## Sr2IrAuIn4 (space group Amm2)
AM05 results
mean density of states in a window of roughly ±0.4 eV centred on E_F: 0.478 states/eV per atom

## K2BaCuN6O12 (space group Fmmm, #69), neutral vacancy on the N sublattice (site 2 of 3), 44-atom simulation cell
DFT-PBEsol results
mean density of states in a window of roughly ±0.4 eV centred on E_F: 0.167 states/eV per atom
spin polarisation near the Fermi level: -26.09 %
total magnetic moment per cell: 2.993 μ_B
maximum local spin moment: 0.481 μ_B

## UV2 (space group Fd-3m, #227), La-on-U substitution, 1/8 substitution
DFT-HSE06 results
mean density of states in a window of roughly ±0.4 eV centred on E_F: 1.141 states/eV per atom

## MgYAlGe2 (space group P3m1, #156)
TM results
mean density of states in a window of roughly ±0.4 eV centred on E_F: 0.170 states/eV per atom

## Bi4As3 (space group R-3m, #166), neutral C interstitial, 28-atom simulation cell
r²SCAN+D4+SOC results
mean density of states in a window of roughly ±0.4 eV centred on E_F: 0.442 states/eV per atom

## Ni9ZnGa2 (space group P4/mmm), neutral Ni vacancy (site 3 of 4), 48-atom cell
DFT-PBEsol results
mean density of states in a window of roughly ±0.4 eV centred on E_F: 1.126 states/eV per atom
spin polarisation near the Fermi level: -27.81 %
total magnetic moment per cell: 9.97 μ_B
maximum local spin moment: 0.411 μ_B

## Y2Ni2Ga (space group Immm, #71), Pt-on-Ni substitution, 1/12 substitution
DFT-PBEsol results
mean density of states in a window of roughly ±0.4 eV centred on E_F: 0.766 states/eV per atom

## TiPtCuAl (space group F-43m, #216), neutral Al-on-Pt antisite, 32-atom simulation cell
DFT-PBEsol results
mean density of states in a window of roughly ±0.4 eV centred on E_F: 0.450 states/eV per atom

## ordered Sr0.5Ca0.5Bi3 (space group P4/mmm, #123), In-on-Bi substitution (next to 8 Bi and 4 Sr), 1/24 substitution
TASK results
remark: doubtful
mean density of states in a window of roughly ±0.4 eV centred on E_F: 0.460 states/eV per atom

## V4AlS8 (space group F-43m), Se substituting for S (4-fold site), 1 in 16
HISS results
remark: doubtful: the cell isn't fully relaxed
mean density of states in a window of roughly ±0.4 eV centred on E_F: 0.001 states/eV per atom
total magnetic moment per cell: 14 μ_B
maximum local spin moment: 1.876 μ_B

## Ag2Cu2O3 (space group Fddd)
DFT (LDA) results
mean density of states in a window of roughly ±0.4 eV centred on E_F: 0.440 states/eV per atom
maximum local spin moment: 0.000 μ_B

## Ti2Pt (space group I4/mmm, #139), Ag-on-Pt substitution, 1/9 substitution
DFT-HSE06 results
mean density of states in a window of roughly ±0.4 eV centred on E_F: 0.447 states/eV per atom

## PdCu6 (space group R-3m, #166)
HSEsol results
mean density of states in a window of roughly ±0.4 eV centred on E_F: 0.225 states/eV per atom

## Hf3Zn3N (space group Fd-3m, #227), B-on-N substitution, 1/4 substitution
DFT-HSE06 results
mean density of states in a window of roughly ±0.4 eV centred on E_F: 0.455 states/eV per atom

## Y2PtSi (space group Amm2, #38), neutral vacancy on the Pt sublattice, 24-atom simulation cell
GAM results
mean density of states in a window of roughly ±0.4 eV centred on E_F: 0.770 states/eV per atom

## CaAgGa4 (space group C2/m, #12)
r²SCAN+D3(BJ)-ATM results
mean density of states in a window of roughly ±0.4 eV centred on E_F: 0.320 states/eV per atom

## MgLaSb2 (space group P4/nmm, #129), neutral vacancy on the La sublattice, 64-atom simulation cell
DFT-r2SCAN results
mean density of states in a window of roughly ±0.4 eV centred on E_F: 0.390 states/eV per atom

## Sn3Ge3Si (space group Cm, #8), N-on-Ge substitution (site 3 of 6), 8.33% N-doped
DFT-HSE06 results
mean density of states in a window of roughly ±0.4 eV centred on E_F: 0.151 states/eV per atom

## La2Au4ZnGa3 (space group C222), Y substituting for La, 1 in 6
DFT-HSE06 results
mean density of states in a window of roughly ±0.4 eV centred on E_F: 0.439 states/eV per atom

## Hf4CuP (space group P4/mcc, #124), Zn-on-Cu substitution, 1/4 substitution
SOGGA results
mean density of states in a window of roughly ±0.4 eV centred on E_F: 0.822 states/eV per atom

## ScAgCuIn (space group F-43m, #216)
BEEF-vdW results
mean density of states in a window of roughly ±0.4 eV centred on E_F: 0.389 states/eV per atom

## Au6CuInSn8 (space group P-3m1), neutral Au interstitial, 48-atom cell
optB88-vdW results
mean density of states in a window of roughly ±0.4 eV centred on E_F: 0.364 states/eV per atom

## Ag12Zn3Ga (space group P4/mmm, #123), neutral vacancy on the Ag sublattice (site 4 of 5), 32-atom simulation cell
r²SCAN+SOC results
mean density of states in a window of roughly ±0.4 eV centred on E_F: 0.271 states/eV per atom

## LaZnAsN (space group P6_3mc, #186), neutral N-on-As antisite, 32-atom simulation cell
DFT-r2SCAN results
mean density of states in a window of roughly ±0.4 eV centred on E_F: 0.710 states/eV per atom